Within r2SCAN on HSE06 geometries, substitutional Hg on the Sn site (HgSn) in tetragonal rutile stannic oxide (charge +1, spin 1/2, about C2h symmetry, nucleus: Sn with 6 O at 2.03 to 2.07 Å, 2.04 Å from the atom with the most spin, mean of 2 alike) (remark: the isotropic part lacks core polarization) is found to have an a_iso(¹¹⁹Sn) of 133 MHz and an A_dip(¹¹⁹Sn) (A∥ = A_iso + 2A_dip) of -2.09 MHz.